Crystal  Space group  Theory  Result
AgCrO4  #14  r2SCAN  largest spin magnetic moment in an atom-centered sphere 0.34 μB
Tl2Pb3NpSe6  C2/m  r2SCAN+rVV10  largest spin magnetic moment in an atom-centered sphere 3.12 μB
Br3CoFr  #194  r2SCAN+U+rVV10  largest spin magnetic moment in an atom-centered sphere 2.67 μB; altermagnetic stabilisation energy, min E_other − min EAM -0.4 meV per magnetic atom
MnPtRuZn  #216  r2SCAN  largest spin magnetic moment in an atom-centered sphere 3.64 μB
K2MnO6Se2  #166  r2SCAN+U  largest spin magnetic moment in an atom-centered sphere 4.31 μB
MnV2W  #123  r2SCAN  largest spin magnetic moment in an atom-centered sphere 2.82 μB
Br4K2NpO2  #12  r2SCAN+U  largest spin magnetic moment in an atom-centered sphere 0.82 μB
CrO6PdTi  #102  r2SCAN  largest spin magnetic moment in an atom-centered sphere 1.63 μB; altermagnetic stabilisation energy, min E_other − min EAM -11 meV per magnetic atom